O8 Ti1 W2 in Cm / r²SCAN+U, of the electrons alone, at long wavelengths / birefringence: 0.103 / refractive index: 2.216
In3AsSe3 in Cm / r²SCAN, of the electrons alone, at long wavelengths / birefringence: 0.124 / refractive index: 2.824
Al2VO5 in C2/c / HSE06, on the structure from r²SCAN, of the electrons alone, at long wavelengths / birefringence: 0.133 / refractive index: 2.061
Ge1 O2 in C2/m / B3LYP, of the electrons alone, at long wavelengths / birefringence: 0.188 / refractive index: 1.753 [measured: Ge1 O2 (hexagonal, P3121): size of the birefringence 0.04; Ge1 O2 (phase not stated): refractive index 1.708 (at 589 nm, 4-coordinate polymorph)]
MgInGaSnN4 in Pc / r²SCANh, of the electrons alone, at long wavelengths / birefringence: 0.041 / refractive index: 2.373
Be2 O7 Si2 Sr1 in Pmn2₁ / r²SCAN, of the electrons alone, at long wavelengths / birefringence: 0.008 / refractive index: 1.677
TlYO3 in P63cm / r²SCAN, of the electrons alone, at long wavelengths / birefringence: 0.143 / refractive index: 2.214
Mg2 O8 Ti3 in P-1 / PBE0, of the electrons alone, at long wavelengths / birefringence: 0.359 / refractive index: 2.068
Bi1 O2 in C2/c / r²SCAN, of the electrons alone, at long wavelengths / birefringence: 0.175 / refractive index: 2.508
Rb3As4OBr2Cl4F7 in P1 / HSE06, of the electrons alone, at long wavelengths / birefringence: 0.259 / refractive index: 1.539
Li1 O3 Ru1 in R3c / HSE06, on the structure from r²SCAN, of the electrons alone, at long wavelengths / birefringence: 0.273 / refractive index: 3.424
K1 Nb1 O2 in P6₃/mmc / r²SCANh, of the electrons alone, at long wavelengths / birefringence: 1.159 / refractive index: 2.777
O12 Si5 Ti1 in C2 / r²SCAN, of the electrons alone, at long wavelengths / birefringence: 0.045 / refractive index: 1.608
beta′-MoO3 in P21/c / r²SCAN, of the electrons alone, at long wavelengths / birefringence: 0.503 / refractive index: 2.341 [measured: MoO3 (Pnma): refractive index 2.3]
Ba2CuF6 in Cmce / HSE06, on the structure from r²SCAN+U+rVV10, of the electrons alone, at long wavelengths / birefringence: 0.014 / refractive index: 1.580
F4 Li1 Lu1 in P2₁/c / r²SCAN, of the electrons alone, at long wavelengths / birefringence: 0.033 / refractive index: 1.524 [measured: F4 Li1 Lu1 (scheelite, I41/a): refractive index 1.494 (at 632.8 nm, along c, 300 K)]